Computed values

H transfer from adsorbed SiH4 to the Mo/Si-terminated tetragonal MoSi2(110) surface to give SiH3* and H* / rev-vdW-DF2 (remark: not checked against measurements) / reaction energy for separately adsorbed reactants and products: 0.03 eV
amorphous HfO2 with 6.7 OH per nm², reaction O-H* + WCl5 → O-WCl4* + HCl, 1.19 nm² cell / rev-vdW-DF2//r²SCAN+rVV10 (remark: not checked against measurements; one patch of a glass that a learned potential made) / reaction energy including product desorption, relative to the separated reactants, with the surface annealed: -1.97 eV
scission of surface-bound Si(CH3)(OH) into surface-bound SiCH3 and OH on Ru(0001) / RPBE//rev-vdW-DF2 (remark: not checked against measurements) / reaction energy for separately adsorbed reactants and products: 0.29 eV
amorphous SiO2 with a methylated surface, used as a model of SiOCH, having 2.8 Si-CH3 and 1.4 OH per square nanometer, reaction O-H* + benzaldehyde → O-(benzaldehyde·H)*, in-plane cell area 1.45 nm² / r²SCAN+rVV10 (remark: not checked against measurements; one patch of a glass that a learned potential made; the slab may have a lower form) / reaction energy to the adsorbed products, relative to the separated reactants: -0.59 eV